First-principles data

crystal	symmetry	system	theory	result
rutile SnO2	P42/mnm	Mn on Sn's site, charge 0, spin 3/2, about D2h symmetry	DD-PBE0 on HSE06 geometries	net spin on all the Mn atoms 3.05 electrons; net spin on all the O atoms -0.08 electrons; net spin on all the Sn atoms 0.03 electrons
bixbyite yttrium oxide	-	Mn atom occupying an Y lattice site, charge +1, spin 3/2, on the Y site with 6 O at a mean 2.28 Å, about S6 symmetry	DFT-HSE06	net spin on all the Mn atoms 3.19 electrons; net spin on all the O atoms -0.20 electrons; net spin on all the Y atoms 0.01 electrons